At the r²SCAN+rVV10 level, BaPd2Ga (space group Pmmn) shows a density of 7.51 g/cm³, a cohesive energy of 4.25 eV/atom and a states at Fermi level of 0.325 per eV per atom.
According to r²SCAN+U, Ba3Co2O6 (space group I4/mmm) has a density of 6.06 g/cm³.
At the r2SCAN level, CoNi3Ge3Sb (space group Pm) shows a density of 8.45 g/cm³, an energy above competing phases of 57 meV/atom, a cohesive energy of 4.27 eV/atom and a states at Fermi level of 0.36 per eV per atom.
At the r2SCAN level, WAlSi (space group P3212) shows a density of 9.34 g/cm³, an energy above competing phases of -1 meV/atom, a cohesive energy of 5.66 eV/atom and a states at Fermi level of 0.49 per eV per atom.
According to r2SCAN, orthorhombic BeSiN2 (space group Pna2_1) has a density of 3.24 g/cm³, an energy above competing phases of -143 meV/atom and a cohesive energy of 5.91 eV/atom. Experimentally, it has a density of 3.24 g/cm³ (298 K, X-ray).
At the r²SCAN+rVV10 level, NbSe2I2 (space group P-1) shows a density of 5.53 g/cm³, an energy above competing phases of -27 meV/atom and a cohesive energy of 3.69 eV/atom.
According to r2SCAN, EuNbN2 (space group Fd-3m) has a density of 8.84 g/cm³, an energy above competing phases of 32 meV/atom, a cohesive energy of 5.86 eV/atom and a states at Fermi level of 0.47 per eV per atom.
At the PBE level, MnFe2ZrTe2 (space group P-4m2) shows a density of 7.92 g/cm³, an energy above competing phases of 247 meV/atom, a cohesive energy of 4.33 eV/atom and a states at Fermi level of 0.39 per eV per atom.
At the r²SCAN+rVV10 level, MnBe2P2 (space group P-4m2) shows a density of 2.97 g/cm³, an energy above competing phases of 37 meV/atom and a cohesive energy of 4.04 eV/atom.
At the r²SCAN+U+rVV10 level, Mn2GeO4 (space group Pbam) shows a density of 5.71 g/cm³ and an energy above competing phases of -8 meV/atom. Measurements on it find a density of 5.68 g/cm³ (δ, Sr2PbO4 type, X-ray density).
At the r²SCAN+U level, Co2Al3F15 (space group P2) shows a density of 3.22 g/cm³ and an energy above competing phases of 36 meV/atom.
At the r2SCAN level, La2EuO3I3 (space group Pmmn) shows a density of 5.84 g/cm³, an energy above competing phases of 11 meV/atom and a cohesive energy of 5.35 eV/atom.
At the r²SCAN+U level, RbFeO2 (space group Pna2_1) shows a density of 4.18 g/cm³.
According to r²SCAN+rVV10, NaMgSb (space group P4/nmm) has a density of 3.46 g/cm³, an energy above competing phases of -121 meV/atom and a cohesive energy of 2.56 eV/atom.
At the r²SCAN+U level, CoF4 (space group P2_1/c) shows a density of 3.65 g/cm³.
According to r2SCAN, Lu2Ni14As3 (space group R-3m) has a density of 9.86 g/cm³, an energy above competing phases of 72 meV/atom, a cohesive energy of 4.67 eV/atom and a states at Fermi level of 0.55 per eV per atom.
At the r2SCAN level, TiAl2Si (space group I4/mmm) shows a density of 3.64 g/cm³, an energy above competing phases of 28 meV/atom, a cohesive energy of 4.54 eV/atom and a states at Fermi level of 0.45 per eV per atom.
At the r²SCAN+rVV10 level, RbLi2Br3 (space group Cc) shows a density of 3.23 g/cm³, an energy above competing phases of 54 meV/atom and a cohesive energy of 3.19 eV/atom.
At the r2SCAN level, Sr2Cu(SeO3)2Cl2 (space group P21/c) shows a density of 4.42 g/cm³, an energy above competing phases of 4 meV/atom and a cohesive energy of 4.25 eV/atom.
According to r2SCAN, TlOCl (space group Pmmn) has a density of 6.44 g/cm³, an energy above competing phases of 0 meV/atom and a cohesive energy of 2.91 eV/atom.
According to r2SCAN, NaV2Se4 (space group Pnnm) has a density of 4.75 g/cm³, an energy above competing phases of 39 meV/atom and a cohesive energy of 3.93 eV/atom.
At the PBE level, HgIn2S4 thiospinel shows a density of 5.50 g/cm³, an energy above competing phases of -23 meV/atom and a cohesive energy of 2.90 eV/atom. When it is measured, the density is 5.815 g/cm³ (spinel, X-ray density).
According to r2SCAN, LaNi2Ge2 (space group I4/mmm) has a density of 7.70 g/cm³, a cohesive energy of 4.90 eV/atom and a states at Fermi level of 0.792 per eV per atom.
At the r2SCAN level, Na2Cu2F7 (space group C2/c) shows a density of 3.83 g/cm³, an energy above competing phases of -15 meV/atom, a cohesive energy of 3.72 eV/atom and a states at Fermi level of 0.12 per eV per atom.
According to r2SCAN, LiCoNiGe (space group F-43m) has a density of 7.43 g/cm³, an energy above competing phases of 42 meV/atom, a cohesive energy of 3.95 eV/atom and a states at Fermi level of 0.29 per eV per atom.
At the r2SCAN level, FeNi6Ga (space group P4/mmm) shows a density of 9.04 g/cm³, an energy above competing phases of 5 meV/atom, a cohesive energy of 4.63 eV/atom and a states at Fermi level of 0.45 per eV per atom.
At the r²SCAN+D4 level, Hg2AuS2F (space group C2) shows a density of 8.55 g/cm³ and an energy above competing phases of 26 meV/atom.
At the r2SCAN level, KEuTi2O6 (space group P4/mmm) shows a density of 5.43 g/cm³, an energy above competing phases of 4 meV/atom, a cohesive energy of 6.09 eV/atom and a states at Fermi level of 0.35 per eV per atom.
According to r2SCAN, Bi2CoMnO6 (space group C2/c) has a density of 8.84 g/cm³ and a cohesive energy of 4.44 eV/atom.
At the r²SCAN+rVV10 level, BiIrSe (space group P-3m1) shows a density of 10.67 g/cm³, a cohesive energy of 4.29 eV/atom and a states at Fermi level of 0.573 per eV per atom. As measured, BiIrSe (pyrite type, P213) has a density of 12.82 g/cm³ (298 K, ordered, X-ray density).
At the r2SCAN level, KMn3O6 (space group Cm) shows a density of 3.56 g/cm³ and a cohesive energy of 4.77 eV/atom.
According to r2SCAN, Sc5ZnGa (space group R3m) has a density of 4.08 g/cm³, an energy above competing phases of 71 meV/atom, a cohesive energy of 3.77 eV/atom and a states at Fermi level of 0.89 per eV per atom.